AlV2 (Cmcm) by r2SCAN+D3(BJ)-ATM → formation energy -0.2 eV per atom
ZnInGaS3Te (P1) by HSE06 → theoretical band gap 2.4 eV